First-principles data

With PBE0-1/3, we obtain for chalcopyrite AIS [#122] ((001) plane strained biaxially by +2.25%, remaining dimensions unchanged) a computed Eg (direct) of 2.749 eV. Measurements on unstrained AgInS2 (chalcopyrite, I-42d) find a band gap of 1.9 eV. Calculations on Y6Sc2CN [P4/mmm] with DFT-LDA yield an average volume per atom of 23 Å^3/atom.